Calculated properties

1. CHC(O)CCHCHC* on Rh(211): r2SCAN+rVV10//rev-vdW-DF2 (remark: the same calculation in rev-vdW-DF2 missed its lab check; the slab's lower magnetic state isn't used) ΔE$_{f}$ (vs. CH$_{4}$(g), H$_{2}$O(g), H$_{2}$(g)) 6.53 eV
2. substitutional F at the O site in amorphous InGaZnO$_{4}$ quenched at 270 K/ps, in place of an O atom that was bonded to Zn at 1.87 and 1.98 Å and In at 2.08 and 2.22 Å, Fermi level at the bottom of the conduction band, with 1/2 F$_{2}$ and 1/2 O$_{2}$ as references: HSE06 (relaxed in HSE06) (remark: a learned potential made the glass; not checked against measurements; one site in one model) formation energy in charge state +1 -0.47 eV